Calculated properties

## monoclinic (P21/c) ZrO2 with Al on 6.25% of the cation sites and Cl on 3.12% of the anion sites, stress-free, one quasi-random Zr30Al2O62Cl2 cell
r2SCAN+rVV10 results
mean Born charge of aluminum: 3.36 e
mean Born charge of zirconium: 5.26 e
mean Born charge of oxygen: -2.62 e
mean Born charge of chlorine: -1.11 e